First-principles data

[DFT-r2SCAN] Ca₇H₁₂At₂ [P6̄]: mean Bader charge on calcium atoms = 1.49 e, mean Bader charge on hydrogen atoms = -0.75 e, mean Bader charge on astatine atoms = -0.74 e